| Crystal | Space group | System | Functional | Remark | Result |
|---|---|---|---|---|---|
| LaSiZn | No. 187 | +3% biaxial strain in (0001), no Poisson relaxation | r²SCAN-L | - | DOS within ~0.2 eV of EF 0.673 states/eV per atom; Fermi velocity averaged over the Fermi surface 3.372 10⁵ m/s; elastic strain energy 22.88 meV per atom; average in-plane normal stress (+ tensile, − compressive) 5.545 GPa |
| ordered Mg0.25Cd0.75Te | No. 156 | - | r²SCAN | - | density 5.183 g cm⁻³; nearest-neighbor distance averaged over all atoms 2.826 Å; lattice constant a 4.619 Å; length of lattice vector c 15.12 Å; average nearest-neighbor distance at the 4-coordinate Cd site 2.838 Å |
| HfSn2Te6 | No. 164 | under biaxial strain of -1% in the (0001) plane | rVV10 | - | lowest optical-branch frequency at the BZ center (negative for an imaginary mode) 13.50 1/cm |
| InLuMg2Y2 | No. 164 | - | PET-OMAD-S (machine-learned potential) | without LO-TO splitting | top zone-centre optical mode 230 1/cm |